DFT results

Formula	Symmetry	Case	Method	Remark	E_HOMO − E_VBM(bulk), with bulk E_g = 1.03 eV [eV]	Lowest unoccupied state above the bulk valence band maximum, for a bulk band gap of 1.03 eV [eV]
InP (indium monophosphide)	No. 216	non-dissociated screw dislocation, 1/2⟨110⟩ dislocation, line along ⟨110⟩, most stable core structure found, dipole array with a core–core distance of 20 Å	r²SCAN	the same calculation in HSE06 missed its lab check	0.31	0.97